Simulation summary

We ran GGA-PBEsol on CuSiAsSe (R3m, no. 160) (remark: without LO-TO splitting) and found that its highest zone-center phonon is 437 cm⁻¹.
We ran r2SCAN+D3(BJ) on TaWS2Se2 (P3m1) (+2% biaxial strain in the (0001) plane) (remark: without LO-TO splitting) and found that its highest zone-center phonon is 400 cm⁻¹.
We ran PET-OMat-S (machine-learned potential) on the indium gallium aluminum phosphide In$_3$Ga$_2$AlP$_6$ (P-4m2, no. 115) (remark: without LO-TO splitting) and found that its highest zone-center phonon is 421 cm⁻¹.
When the sodium lanthanum telluride NaLaTe$_2$ (R-3m, no. 166) is calculated with PET-OMat-S+D3(BJ) (machine-learned potential) (remark: without LO-TO splitting), the highest zone-center phonon is 161 cm⁻¹.
When TaNb$_2$Co$_2$Mo intermetallic (Cmmm, no. 65) is calculated with r²SCAN (remark: without LO-TO splitting), the highest zone-center phonon is 256 cm⁻¹.
We ran PET-OMat-S (machine-learned potential) on GeS2 (I-42d) (+1.5% biaxial strain in the (001) plane) (remark: without LO-TO splitting) and found that its highest zone-center phonon is 383 cm⁻¹.
We ran GGA-PBEsol on K2Li2TiSe4 (C222) (+1.5% shear strain between [100] and [001]) (remark: without LO-TO splitting) and found that its highest zone-center phonon is 448 cm⁻¹.
We ran r2SCAN+rVV10 on the palladium silicide Pd$_2$Si (Fm-3m, no. 225) (remark: without LO-TO splitting) and found that its highest zone-center phonon is 326 cm⁻¹.